Computed values

DFT (r2SCAN) run on trigonal CaVSbO6 [P-31c, No. 163] finished: slope of E_g versus pressure = 2.9 meV/GPa, calculated band gap volume deformation potential = -0.29 eV, calculated volume deformation potential of the minimum direct band gap = -0.65 eV, inverse volume compressibility = 99.7 GPa
DFT (r2SCAN) run on α-Gd2NCl3 finished: slope of E_g versus pressure = 24.3 meV/GPa, calculated band gap volume deformation potential = -1.53 eV, calculated volume deformation potential of the minimum direct band gap = -1.46 eV, volume scaling exponent of the magnetic moment = 0.01, inverse volume compressibility = 63.2 GPa
r²SCAN+rVV10 run on Ba4SnTe5 [I4/mmm] finished: slope of E_g versus pressure = -27.3 meV/GPa, calculated band gap volume deformation potential = 0.93 eV, calculated volume deformation potential of the minimum direct band gap = 0.93 eV, inverse volume compressibility = 33.9 GPa
DFT (r2SCAN) run on monoclinic lutetium niobate [C2/m, No. 12] finished: slope of E_g versus pressure = 0.5 meV/GPa, calculated band gap volume deformation potential = -0.08 eV, calculated volume deformation potential of the minimum direct band gap = 1.14 eV, inverse volume compressibility = 155 GPa
r²SCAN+rVV10 run on triclinic C20H24Mo2N2O8 [P-1, No. 2] finished: slope of E_g versus pressure = 11.0 meV/GPa, calculated band gap volume deformation potential = -0.13 eV, calculated volume deformation potential of the minimum direct band gap = -0.16 eV, inverse volume compressibility = 12.2 GPa
DFT (r2SCAN) run on monoclinic Rb3BaBi(P2O7)2 [P21, No. 4] finished: slope of E_g versus pressure = 70.6 meV/GPa, calculated band gap volume deformation potential = -2.49 eV, calculated volume deformation potential of the minimum direct band gap = -2.86 eV, inverse volume compressibility = 35.2 GPa
DFT (r2SCAN) run on tetragonal Be2SnGeP4 [I-4, No. 82] finished: slope of E_g versus pressure = -21.9 meV/GPa, calculated band gap volume deformation potential = 1.85 eV, calculated volume deformation potential of the minimum direct band gap = 2.13 eV, inverse volume compressibility = 84.3 GPa
r²SCAN+rVV10 run on rhombohedral AgBiP2Se6 [R-3, No. 148] finished: slope of E_g versus pressure = -34.6 meV/GPa, calculated band gap volume deformation potential = 0.80 eV, calculated volume deformation potential of the minimum direct band gap = 1.55 eV, inverse volume compressibility = 23.2 GPa
DFT (r2SCAN) run on andalusite (Al2SiO5) finished: slope of E_g versus pressure = 24.6 meV/GPa, calculated band gap volume deformation potential = -3.82 eV, calculated volume deformation potential of the minimum direct band gap = -3.82 eV, inverse volume compressibility = 156 GPa; vs measured: bulk modulus 162 GPa (andalusite, single crystal, 298 K, adiabatic)
r²SCAN+rVV10 run on SrLaAgSe2S [Cmcm] finished: slope of E_g versus pressure = -33.5 meV/GPa, calculated band gap volume deformation potential = 1.72 eV, calculated volume deformation potential of the minimum direct band gap = 0.98 eV, inverse volume compressibility = 51.3 GPa
r²SCAN+rVV10 run on rhombohedral Sb2TeSe2 [R3m, No. 160] finished: slope of E_g versus pressure = -88.2 meV/GPa, calculated band gap volume deformation potential = 2.72 eV, calculated volume deformation potential of the minimum direct band gap = 2.88 eV, inverse volume compressibility = 30.8 GPa
r²SCAN+rVV10 run on monoclinic Rb3SmP2S8 [P21, No. 4] (remark: 4f levels left out) finished: slope of E_g versus pressure = -68.3 meV/GPa, calculated band gap volume deformation potential = 1.48 eV, calculated volume deformation potential of the minimum direct band gap = 1.53 eV, inverse volume compressibility = 21.7 GPa
DFT (r2SCAN) run on monoclinic RbTa(PO4)2 [C2/m, No. 12] finished: slope of E_g versus pressure = 20.5 meV/GPa, calculated band gap volume deformation potential = -0.49 eV, inverse volume compressibility = 23.7 GPa
r²SCAN+rVV10 run on triclinic C14H28Cu2O20 [P-1, No. 2] finished: slope of E_g versus pressure = 61.2 meV/GPa, calculated band gap volume deformation potential = -1.91 eV, calculated volume deformation potential of the minimum direct band gap = -1.89 eV, inverse volume compressibility = 31.2 GPa
DFT (r2SCAN) run on cubic NbRuCuSn [F-43m, No. 216] finished: slope of E_g versus pressure = -5.8 meV/GPa, calculated band gap volume deformation potential = 1.13 eV, calculated volume deformation potential of the minimum direct band gap = -1.55 eV, inverse volume compressibility = 194 GPa
DFT (r2SCAN) run on monoclinic bismuth(III) sulfate [C2/c, No. 15] finished: slope of E_g versus pressure = -464 meV/GPa, calculated band gap volume deformation potential = 4.35 eV, calculated volume deformation potential of the minimum direct band gap = 4.35 eV, inverse volume compressibility = 9.4 GPa
r²SCAN+rVV10 run on triclinic C26H32Cd2N6O12 [P-1, No. 2] finished: slope of E_g versus pressure = -87.4 meV/GPa, calculated band gap volume deformation potential = 1.38 eV, calculated volume deformation potential of the minimum direct band gap = 1.45 eV, inverse volume compressibility = 15.8 GPa
r²SCAN+rVV10 run on 1T-zirconium diselenide finished: slope of E_g versus pressure = -183 meV/GPa, calculated band gap volume deformation potential = 5.28 eV, calculated volume deformation potential of the minimum direct band gap = 3.68 eV, inverse volume compressibility = 28.9 GPa
DFT (r2SCAN) run on rhombohedral Mg2SeS [R-3m, No. 166] finished: slope of E_g versus pressure = 22.0 meV/GPa, calculated band gap volume deformation potential = -1.60 eV, calculated volume deformation potential of the minimum direct band gap = -2.93 eV, inverse volume compressibility = 72.4 GPa
r²SCAN+U run on Sr3Co2IrO9 [C2] finished: slope of E_g versus pressure = -0.8 meV/GPa, calculated band gap volume deformation potential = 0.12 eV, calculated volume deformation potential of the minimum direct band gap = 0.10 eV, volume scaling exponent of the magnetic moment = 0.19, inverse volume compressibility = 149 GPa
r²SCAN+U run on Al19CrO30 [P1] finished: slope of E_g versus pressure = 12.1 meV/GPa, calculated band gap volume deformation potential = -3.10 eV, volume scaling exponent of the magnetic moment = 0.12, inverse volume compressibility = 255 GPa
DFT (r2SCAN) run on Li4Al3Ge3O12Br sodalite finished: slope of E_g versus pressure = 85.0 meV/GPa, calculated band gap volume deformation potential = -4.73 eV, calculated volume deformation potential of the minimum direct band gap = -4.81 eV, inverse volume compressibility = 55.7 GPa
DFT (r2SCAN) run on monoclinic SmMo2SbO9 [C2/c, No. 15] (remark: 4f levels left out) finished: slope of E_g versus pressure = -39.1 meV/GPa, calculated band gap volume deformation potential = 1.88 eV, calculated volume deformation potential of the minimum direct band gap = 1.93 eV, inverse volume compressibility = 48.1 GPa
r²SCAN+U run on trigonal LaMnCrO6 [P-31c, No. 163] finished: slope of E_g versus pressure = -2.1 meV/GPa, calculated band gap volume deformation potential = 0.31 eV, calculated volume deformation potential of the minimum direct band gap = -0.79 eV, volume scaling exponent of the magnetic moment = 0.54, inverse volume compressibility = 150 GPa